La4GeP2 (space group Cmcm) was studied in r²SCAN+SOC, where its calculated E_g equals 0.00 eV.
Within r2SCAN meta-GGA, rubidium hexachlorotellurate (space group I4/m, #87) is found to have a CBM effective mass of 0.61 m_e.